[r²SCAN on r²SCAN+rVV10 geometries] amorphous SiO2 with 2.1 OSiMe3 and 2.1 OH per nm², reacted EtCOOH (turned into C4H9O2 (with CH3 from the slab, on Si)), coverage 0.69 per nm² (remark: one small patch, and a learned potential made the glass; the surface is metastable, as it has a lower form; other products may be lower): shift of the vacuum level by the adsorbate (relative to the adsorbate-free surface) = 0.13 eV
[DFT (PBEsol)] Al₃Ni (space group Pnma), randomly located aluminum vacancy defects (V_Al), defect-to-lattice-site ratio 6.2:100, corresponding to 8% of the aluminum positions (remark: the lattice partly rebuilt itself on relaxing; a cell changed shape, which a film might not allow; not fully relaxed): density = 4.09 g/cm³, volume change from the perfect crystal with as many sites (uncertain by 0.5 points or more) = -6.2 %
[PBE0-D3(BJ) on r²SCAN+rVV10 geometries] a-WO₃, reaction W-O + HCl → W-Cl + H-O of one molecule with one W-O bond, at one 1.7 Å bond picked for a low transition state, with the attacked W bonded to 5 O, and the leaving O to 1 W (remark: the same calculation in r2SCAN+rVV10 missed its lab check on reaction energies; a learned potential made the glass; other bonds change too; its cells are open ones, with large voids; the search is unsure in glasses with a metal; the attacked bond doesn't fully break): reaction energy (from the free gas and the empty glass, negative if favourable) = -0.78 eV
[PBEsol ΔSCF on r²SCAN+rVV10 geometries] pristine α-Al₂O₃(1-102), surface O atom (bonded to H and 3 Al; donating an H bond to S; 0.1 Å above the adsorbate-free surface's top heavy atom) beside reacted EtSH (split into C2H5S (on Al) and H (on O)), areal coverage of 0.82 per square nanometer (remark: its lab check passed, but had no case like this; other products may be lower): core-level O 1s binding energy (from the vacuum level of the adsorbate-free surface, calibrated to one measured line) = 537.40 eV, core-level O 1s binding-energy shift (relative to the substrate's own line) = 1.28 eV
[ωB97M-V//r²SCAN+rVV10] H-precovered AlN(0001), reaction InCH3(g) + H* → InH(CH3)* (insertion in a surface bond) at a surface Al atom, H on 3 of every 4 surface atoms, 1.00 nm² slab cell (remark: not checked against measurements; a lower path may exist): activation barrier (from the adsorbed state) = 1.85 eV, transition-state energy (relative to the separated reactants) = -0.77 eV
[harmonic transition-state theory on RPBE//rev-vdW-DF2] reaction Al(N(CH3)2)2(CH3)* → Al(N(CH3)2)(CH3)* + N(CH3)2* on Al-terminated Al3Ti(110) precovered with 8.6 C per nm², 1.4 nm² surface supercell (remark: the surface itself rearranges; the layer rearranges into a lower form than its reference; the layer has a lower arrangement that the search missed; counts from the reactant's rearranged layer; may include a further rebuilding of the surface): log10 of the forward rate constant in s⁻¹ (200 °C) = 9.9, log10 of the forward rate constant in s⁻¹ (300 °C) = 10.5, log10 of the forward rate constant in s⁻¹ (400 °C) = 11.0, log10 of the backward rate constant in s⁻¹ (300 °C, per site at unit coverages) = 5.0
[DFT (r2SCAN)] cuprite (dicopper oxide), N–N complex (N_{O}–N_{O}), lowest formation energy configuration for each q (remark: the supercell may bias an open shell's anisotropy; not checked against measurements): slope of the formation energy with tensile biaxial strain in the (001) plane (charge -1, Fermi level at the valence band top, minimum over orientations) = -16 meV/%, slope of the formation energy with tensile biaxial strain in the (001) plane (charge -1, Fermi level at the valence band top, maximum over orientations) = 17 meV/%, slope of the formation energy with tensile strain under uniaxial stress along [110] (charge -1, Fermi level at the valence band top, minimum over orientations) = -3 meV/%, slope of the formation energy with tensile strain under uniaxial stress along [110] (charge -1, Fermi level at the valence band top, maximum over orientations) = 3 meV/%
[binary-encounter-Bethe (BEB) theory on Hartree-Fock orbitals with an ωB97M-V threshold] gaseous B(OiPr)2, name: diisopropoxoboron (remark: this method missed its lab check): peak total electron-impact ionization cross section = 19.9 Å²
[RPBE//r²SCAN+rVV10] I-covered TiN(100) at a coverage of 8.4 I atoms/nm², starting from the clean surface, removal of one surface atom as TiI4(g), surface unit cell of 0.71 nm² (remark: not checked against measurements; an upper bound): removal energy (at the easiest site found, with any ligands taken from the surface) = -0.22 eV
[hybrid DFT (HSE06)] intact Hf–O bond near the interface of monoclinic-phase HfO₂(001) on amorphous SiO₂, 0.1 Å into the monoclinic HfO2 from interface 2, total charge 0, reaction: among the atoms of Hf-O + H2, a step that breaks Si-O and H-H and forms Si-H, Si-O and O-H (remark: one path at one site in one model; a more direct path may be much lower; not checked against measurements): forward barrier = 2.18 eV, reverse barrier = 0.90 eV
[RPBE on r²SCAN+rVV10 geometries] ferroelectric o-phase (Pca21) HfO₂ (001) layer between two grounded Mo (110) contacts, 8 cation planes thick, bcc Mo strained to fit the film, abrupt single-domain model, polarization counted from cubic fluorite, with 1 O removed for each outermost cation at its top interface, at the bottom electrode (remark: the same calculation in r2SCAN+rVV10 missed its lab check; includes any change in the interface's bonding): change in the electron barrier on polarization switching (pointing away from the electrode minus toward it) = -0.65 eV
[DFT (PBEsol)] ZrN (space group Fm-3m), in tension along [110], other stresses relaxed (remark: not checked against measurements; in r2SCAN an instability sets in before the peak): engineering tensile strain at the peak stress = 37.5 %